RPBE at r2SCAN's lattice run on monoclinic O2Zr in P21/c, point defect Mg_Zr, C1 geometry, q = 0 finished: average distance between the defect Mg atom and 4 neighboring O atoms = 2.077 Å, d(O–O) at the defect = 1.498 Å